Calculated properties

The reaction [C6H5N]H* + HfCl4 → [C6H5N]HfCl3* + HCl at a full inhibitor layer of aniline (bound by aniline + NH2* → C6H6N* + NH3; 3.8 per nm²), less one molecule per cell, on (001)-oriented monoclinic HfO2 with an aminated surface of 3.8 NH2 bridges and 3.8 OH bridges per nm² (1.06 nm² surface unit cell, gas-phase pressure of 10 Pa) was studied in transition-state theory on rev-vdW-DF2//r2SCAN+rVV10 (remark: not checked against measurements; from a constrained structure, not a true saddle; the slab has a lower form; the true top may be higher; with estimated vibrations), where its base-10 logarithm of the per-site net rate in s⁻¹ at 150 °C, assuming no competing reactions equals -1.5, its base-10 logarithm of the per-site net rate in s⁻¹ at 250 °C, assuming no competing reactions equals 1.1 and its base-10 logarithm of the per-site net rate in s⁻¹ at 350 °C, assuming no competing reactions equals 1.0.